Computed values

## amorphous InGaZnO4 of low density (4.75 g/cm³), In atom (neighbours O at 2.02, 2.12 and 2.14 Å; H at 1.75 Å; nearest metal Zn at 2.97 Å; 1.75 Å from the defect) at an O vacancy holding one H (charge +1; as H on metal; the missing O was bonded to 2 In and 1 Zn; nearest metals In at 2.1 Å, Zn at 2.5 Å, In at 2.6 Å, Zn at 2.9 Å and Zn at 3.7 Å)
DFT (r2SCAN) results
remark: not checked against measurements; a learned potential made the glass; without the cell's charged background, about 0.2 eV higher per unit of positive charge; with the core hole its sign may differ
initial-state In 1s core-level shift (CLS) from the mean In binding energy in the defect-free film: 0.64 eV
initial-state In 1s core-level binding energy shift relative to the same atom in the defect-free structure: 0.32 eV